formula, case, theory, remark, "lattice relaxation energy in charge state +1, starting from the relaxed structure of charge state 0 [eV]", "lattice relaxation energy in charge state 0, starting from the relaxed structure of charge state +1 [eV]"
Si-I, "Si self-interstitial complexed with a substitutional As dopant, net spin 0 μB at charge +1 and 1 μB at charge 0", HISS, it has rearranged away from the named sites; such values missed their lab check, 0.29, 0.44